{"compound": "ordered Na0.5Li0.5CaAs0.5P0.5", "space_group": "Pmm2, no. 25", "system": "(1,1) superlattice", "method": "LDA", "remark": "doubtful: it includes the strain energy of another functional's geometry", "ΔHf [eV/atom]": -0.93}
{"compound": "GaAlNAs", "space_group": "Pmn21", "method": "LAK", "remark": "doubtful: it includes the strain energy of another functional's geometry", "ΔHf [eV/atom]": -0.60}
{"compound": "MgCd2Zn3Se6", "space_group": "P3m1", "method": "GGA-PBEsol", "ΔHf [eV/atom]": -0.70}
{"compound": "W3Ta4Mo5", "space_group": "Imm2", "method": "GGA-PBEsol", "ΔHf [eV/atom]": -0.12}